Calculated properties

Formula & Case & Theory & Remark & Result \\
\hline
non-crystalline SiO2 with 4.1 surface OH per nm² & reaction O-H* + SiH2(NHtBu)2 → O-SiH2(NHtBu)* + tBuNH2 (first ligand exchange), 1.45 nm² simulation cell & rev-vdW-DF2//r2SCAN+rVV10 & r2SCAN+rVV10 missed its lab check on barriers; one patch of a glass that a learned potential made & activation barrier from the adsorbed state 0.30 eV; transition state energy with respect to the isolated reactants -0.86 eV; reverse reaction barrier relative to the adsorbed product state 0.47 eV; maximum uphill energy along the full pathway through desorption, from any state to any later one 0.48 eV \\
(100) silicon with a 2×1 dimer reconstruction and every dimer atom singly H-terminated & etch step (*Si)2(*SiH)SiF + HF(g) + H2O(g) → (*Si)2SiF2 + *SiH2 + H2O(g) (HF breaking the Si-Si dimer bond, with H2O as the proton's relay; biaxially strained by -2%), lateral cell size: 1.14 nm² & rev-vdW-DF2//r2SCAN+rVV10 & r2SCAN+rVV10 missed its lab check on barriers & energy barrier from the adsorbed reactants to the transition state 1.08 eV; barrier height relative to the separated reactants 0.32 eV; activation energy of the reverse reaction starting from the adsorbed products 1.86 eV \\